First-principles data

r2SCAN predicts that an As-for-Ta substitution in θ-TaN [P-6m2] (1/18 substitution) has a density of states within about 0.4 eV of the Fermi energy of 0.095 states/eV per atom. SOGGA gives V4In2CN [P-3m1] a density of states within about 0.4 eV of the Fermi energy of 0.781 states/eV per atom. r2SCAN+SOC predicts that a La-for-Ti substitution in B2 TiRu (x_La = 25%) has a density of states within about 0.4 eV of the Fermi energy of 0.486 states/eV per atom. r2SCAN+SOC predicts that Mo substituting for Nb (site 4 of 4) in Ta2Nb4C3 [Cm] (1 in 12) has a density of states within about 0.4 eV of the Fermi energy of 0.336 states/eV per atom. PBEsol gives a neutral vacancy on the Ge sublattice (5-fold site) in Ca2AgZn4Ge3 [P-4m2] (supercell size: 30 atoms) a density of states within about 0.4 eV of the Fermi energy of 0.267 states/eV per atom. HSE06 gives P substituting for As in La4GeAs2 [I-42d] (1 in 8) a density of states within about 0.4 eV of the Fermi energy of 0.719 states/eV per atom. HSE06 predicts that a Cl-for-O substitution in Ra2CaPtO6 [Fm-3m] (1/24 substitution) (remark: doubtful: the cell isn't fully relaxed) has a density of states within about 0.4 eV of the Fermi energy of 0.292 states/eV per atom. optB88-vdW predicts that a neutral vacancy on the Ir sublattice in LaIrIn4 [Pmma] (supercell size: 24 atoms) (remark: doubtful: the average over energy may be far from the value at the Fermi level itself, and can even change the other way) has a density of states within about 0.4 eV of the Fermi energy of 0.432 states/eV per atom. LDA predicts that a Sn-for-In substitution in La6In2NO [Fm-3m] (1/8 substitution) (remark: doubtful) has a density of states within about 0.4 eV of the Fermi energy of 0.612 states/eV per atom. r2SCAN gives a Sn-for-As substitution in Ba2As [I4/mmm] (1/10 substitution) a density of states within about 0.4 eV of the Fermi energy of 0.468 states/eV per atom. HSE06 gives a N-for-O substitution (next to 2 W) in IrWO5 [Amm2] (x_N = 5%) a density of states within about 0.4 eV of the Fermi energy of 0.191 states/eV per atom. r2SCAN predicts that C15 ZrNi2 has a density of states within about 0.4 eV of the Fermi energy of 0.967 states/eV per atom. LDA predicts that Co2GaGe2 [P-3m1] has a density of states within about 0.4 eV of the Fermi energy of 0.406 states/eV per atom. HISS gives Co substituting for Al (site 5 of 7) in WAl4 [P1] (1 in 24) a density of states within about 0.4 eV of the Fermi energy of 0.186 states/eV per atom. r2SCAN+rVV10 gives a neutral vacancy on the Ta sublattice (next to 12 Co and 4 Ta) in Ta3NbCo8 [P-4m2] (supercell size: 24 atoms) a density of states within about 0.4 eV of the Fermi energy of 1.046 states/eV per atom, a spin polarisation of the electronic states near the Fermi level of -13.88 %, a total magnetization of the cell of 23.81 μ_B and a largest on-site spin moment of 1.603 μ_B. HSE06 predicts that Pd8Cu3 [C2/m] has a density of states within about 0.4 eV of the Fermi energy of 0.751 states/eV per atom. HSE06 predicts that CsRu2AsP [Cmcm] has a density of states within about 0.4 eV of the Fermi energy of 0.296 states/eV per atom, an ω_max(Γ) of the simulation cell of 447.8 cm^-1 and a mixing energy relative to CsRu2As2 and CsRu2P2 in the I4/mmm structure of -12.71 meV atom⁻¹. HSE06 predicts that a neutral Nb antisite on the vanadium site in Ta4Nb3V [P4/mmm] (supercell size: 32 atoms) has a density of states within about 0.4 eV of the Fermi energy of 1.163 states/eV per atom. SOGGA gives Cr substituting for Fe in FeCo2S4 [I41/amd] (1 in 4) a density of states within about 0.4 eV of the Fermi energy of 0.721 states/eV per atom. r2SCAN predicts that a Pt-for-Ir substitution in La2Ir2Ni [C2/m] (1/12 substitution) has a density of states within about 0.4 eV of the Fermi energy of 0.603 states/eV per atom. HSE06 predicts that a neutral interstitial B atom in Y2NiSi3 [P6/mmm] (supercell size: 24 atoms) has a density of states within about 0.4 eV of the Fermi energy of 0.276 states/eV per atom. r2SCAN predicts that Pd4CuAl3 [P4/mmm] has a density of states within about 0.4 eV of the Fermi energy of 0.303 states/eV per atom. PBEsol gives an Au-for-Pd substitution in CaMgPd2Ga2 [P-3m1] (1/12 substitution) a density of states within about 0.4 eV of the Fermi energy of 0.412 states/eV per atom. PBEsol predicts that Ta4TiVO12 [Cm] has a density of states within about 0.4 eV of the Fermi energy of 0.391 states/eV per atom, a spin polarisation of the electronic states near the Fermi level of 2.59 % and a largest on-site spin moment of 1.945 μ_B. r2SCAN predicts that Pd3Bi [Pmma] has a density of states within about 0.4 eV of the Fermi energy of 0.486 states/eV per atom. r2SCAN gives a neutral Zn antisite on the Ni site (site 1 of 2) in TaNi6Zn [P-6m2] (supercell size: 24 atoms) (remark: doubtful: the average over energy may be far from the value at the Fermi level itself, and can even change the other way) a density of states within about 0.4 eV of the Fermi energy of 0.569 states/eV per atom. BLYP predicts that a Rh-for-Co substitution (next to 6 Co, 3 Cu and 3 Ni) in Co4NiCu [R3] (1/16 substitution) has a density of states within about 0.4 eV of the Fermi energy of 1.109 states/eV per atom, a spin polarisation of the electronic states near the Fermi level of -64.88 %, a total magnetization of the cell of 27.57 μ_B and a largest on-site spin moment of 1.639 μ_B. PBEsol gives HgSbP [P3m1] a density of states within about 0.4 eV of the Fermi energy of 0.331 states/eV per atom. MS-PBEl predicts that Zn2Al3 [P-3m1] has a density of states within about 0.4 eV of the Fermi energy of 0.354 states/eV per atom. HSE06 gives a B-for-Si substitution in CdSiAs2 [P-4m2] (1/8 substitution) a density of states within about 0.4 eV of the Fermi energy of 0.223 states/eV per atom. LDA gives Ba2Cu6P3 [P-62m] a density of states within about 0.4 eV of the Fermi energy of 0.260 states/eV per atom. r2SCAN predicts that alpha′-Ag3In [Pm-3m] (remark: doubtful) has a density of states within about 0.4 eV of the Fermi energy of 0.311 states/eV per atom.